crystal; space group; system; theory; result
orthorhombic Pb3ZrSn2O9; Pmm2, no. 25; -; r2SCAN meta-GGA; "wavenumber of the lowest-lying optical phonon at the Brillouin zone centre (negative if imaginary) -71.40 cm^-1; average ε∞ 5.442; static refractive index n(0) averaged over directions 2.333"
Bi5Sb3Se12; Pm; +5.4% shear strain between [100] and [010]; r2SCAN+D3(BJ); "strain energy per atom 6.519 meV/atom; shearing stress 1.353 GPa"